C at the Σ7 (0001) twist grain boundary in hcp Ru, solute concentration at the boundary of 1 atom/1.33 nm²; r²SCAN (remark: this method missed its lab check); E_seg,min (from a bulk Ru interstitial site, negative if bound) -1.36 eV